Calculated properties

We ran DFT-PBEsol on InCuO [Cmme] (at 1.5 GPa) (remark: doubtful) and found that its mean density of states in a window of roughly ±0.2 eV centred on E_F is 0.113 states/eV per atom.